Mg₂Pb₅S₅Se₂ [Cm, no. 8] by PBEsol => electron effective mass m* 0.23 m0
calcium chromate [Imma, no. 74] by LAK (remark: doubtful: it includes the strain energy of another functional's geometry) => formation energy from the elements -2.45 eV per atom; vs experiment: CaCrO4 (I41/amd): formation enthalpy = -1379 kJ/mol (298.15 K)
C₂H₄N₄ [P2₁/c, no. 14], at 0.5 gigapascals by r²SCAN+D3(BJ) (remark: without LO-TO splitting) => highest Γ-point phonon frequency 3345 cm-1
C₄H₂₀Cl₆Ir₂O₆ [P1̄, no. 2], biaxial ε∥ = -0.8%, (001) plane by HSE06+D3(BJ) (remark: doubtful) => directional harmonic mean hole mass ⟨1/mh*⟩⁻¹ 7.548 m0
TaNbCN [R3̄m, no. 166] by AM05 => N(E) within ~0.2 eV of EF 0.275 states/eV per atom
Zn₂CdPb₄STe₆ [Cm, no. 8], lattice fixed to that of Zn₂CdHg₄STe₆ by r²SCAN => calculated lowest direct band-gap energy E_dir 0.819 eV
indium bismuthide [P4/nmm, no. 129], biaxial ε∥ = +1.5%, (100) plane by MACE-MPA-0 (machine-learned potential) (remark: without LO-TO splitting) => highest Γ-point phonon frequency 112 cm-1
VMo2S4 [C2/m] by r²SCAN => calculated energy gap 0.00 eV
HfZrS₃ (hafnium zirconium sulfide) [C2/m, no. 12], under uniaxial strain of +0.8% in the [100] direction by PET-MAD-S 1.6 (machine-learned potential) => total energy per atom referenced to zero strain 0.492 meV per atom, axial stress under uniaxial loading (tensile positive) 0.984 GPa
TiFeNi₂ intermetallic [I4/mmm, no. 139], lattice fixed to that of TiFePt₂ by EAM (force field) => VRH shear modulus G 18.25 GPa, E_Hill 50.52 GPa, single-crystal elastic constant C11 81.47 GPa, single-crystal elastic constant C12 75.01 GPa, single-crystal elastic constant C13 65.13 GPa, single-crystal elastic constant C33 82.99 GPa
ordered Ga₁.₅Al₀.₅NAs [Pm, no. 6] by r²SCAN => cell volume per atom 16.2 Å³ per atom
V₄Co₅Sb₅ (vanadium cobalt antimonide) [I4̄, no. 82], biaxial ε∥ = +1%, (100) plane by HSE06 => calculated lowest direct band-gap energy E_dir 1.688 eV
MnFeCoNi₅ intermetallic [Amm2, no. 38] by optB88-vdW+SOC => N(E) within ~0.2 eV of EF 0.803 states/eV per atom, highest spin moment of any atom 3.155 Bohr magnetons, maximum absolute m_orb over all atomic sites 0.062 Bohr magnetons
GaBP₂ [P3m1, no. 156] by M08-HX => calculated lowest direct band-gap energy E_dir 3.646 eV
Ga₄Sb₃PS₄ [Cm, no. 8] by LDA => directional harmonic mean hole mass ⟨1/mh*⟩⁻¹ 0.476 m0
NbW₇ intermetallic [P4/mmm, no. 123], at 4 gigapascals by OFR2 => N(E) within ~0.2 eV of EF 0.366 states/eV per atom
RuPtCuAl [F-43m] by MVS (remark: doubtful: the average over energy may be far from the value at the Fermi level itself, and can even change the other way) => N(E) within ~0.2 eV of EF 0.772 states/eV per atom
ordered PtSi₀.₂₅Ge₀.₇₅ [Pm, no. 6], biaxial ε∥ = +1%, (100) plane by MACE-MPA-0 (machine-learned potential) => total energy per atom referenced to zero strain 1.661 meV per atom, avg. in-plane stress (+ = tension) 1.627 GPa
ordered Mg₀.₂₅Hg₀.₂₅Zn₀.₅Te [Ama2, no. 40] by PET-OMAD-S+D3(BJ) (machine-learned potential) => transverse acoustic velocity vT in polycrystalline form 1.607 km s⁻¹, elastic Debye temperature θD 173.7 K
Bi₂SbGaSe₆ [R3m, no. 160] by HSE06+D3(BJ) => calculated energy gap 0.56 eV
Bi₂SbSe₄ [Imma, no. 74], lattice fixed to that of Bi₂SbTe₄ by optB86b-vdW => N(E) within ~0.4 eV of EF 0.434 states/eV per atom
Sc₄RhAu₂Ga intermetallic [R3̄m, no. 166], at 4.5 gigapascals by PBEsol => cell volume per atom 17.5 Å³ per atom
Mg2Pb [Fm-3m] by LDA => formation energy from the elements -0.09 eV per atom; vs experiment: formation enthalpy = -52.7 kJ/mol, or -0.182 eV/atom (fluorite, 298 K)
RuCo₇ intermetallic [P6̄m2, no. 187] by HSE06 (remark: doubtful: the run may have ended in a false, metastable or unconverged electronic or spin state) => net magnetization 1.96 μB per atom
Cd7S2SeTe4 [R3m] by PBEsol => formation energy from the elements -0.33 eV per atom
Pb₅SnTe₆ (lead tin telluride) [C2/m, no. 12] by MACE-MPA-0 (machine-learned potential) => bulk modulus 38 GPa
WTi₂IrO₈ (tungsten titanium iridium oxide) [Cmm2, no. 35], at 15 gigapascals by r²SCAN => cell volume per atom 10.3 Å³ per atom
TiNb₂Si₃Ge₃ [C2, no. 5] by PBEsol => N(E) within ~0.2 eV of EF 0.269 states/eV per atom
FeNiAl₂ intermetallic [P4/mmm, no. 123] by PBEsol => elastic Debye temperature θD 623.7 K
ordered Cd₀.₄Hg₀.₄Zn₀.₂Se [I4̄m2, no. 119], +2% axial strain along [001] at fixed cross-section by Stillinger-Weber (force field) => total energy per atom referenced to zero strain 2.650 meV per atom, axial stress under uniaxial loading (tensile positive) 1.574 GPa
Y2SeO6 [I-42m] by HSE06+BSE => binding energy Eb of the lowest-energy direct exciton 1.506 eV, photon energy of the first optically allowed exciton resonance 5.197 eV, refractive index at λ = 589 nm from the Bethe–Salpeter equation 1.972
Co₂Pt₂Ni₃Al₇ intermetallic [P4/mmm, no. 123] by HSE06 => cell volume per atom 12.3 Å³ per atom